Simulation summary

Q: What does mBJ give for a neutral vacancy on the antimony sublattice (site 3 of 3) in Al5As3GaSb3 (Cm, No. 8) (supercell size: 24 atoms) (remark: doubtful: the moment doesn't fit the electron count, so bands are partly filled on this k-mesh)?
A: The net spin moment of the cell is 0.556 μB and the largest spin moment on one atom is 0.041 μB.

Q: What does PBEsol+DMFT give for a neutral antimony antisite on the copper site in CuF6Sb (R-3, No. 148) (supercell size: 32 atoms)?
A: The largest lasting moment of a d shell in the paramagnet is 0.976 μB and the largest instantaneous moment of a d shell is 0.990 μB.

Task: estimate the vdW-DF3-opt1 result for Sc4Zr5 (I4/mmm, No. 139).
Answer: density of states within about 0.4 eV of the Fermi level 1.373 states/eV per atom

Q: What does r²SCAN give for the (010) surface of La2LiO6Re (P2_1/c, No. 14) (8.5 Å thick layer)?
A: The magnetic moment is 0.20 μB per atom.